Calculations on vanadium(V) oxide (V2O5) [#12] with GW (G0W0 from r²SCAN) yield a computed energy band gap of 3.15 eV. In experiments on V2O5 (Pmmn), the band gap is 2.17 eV.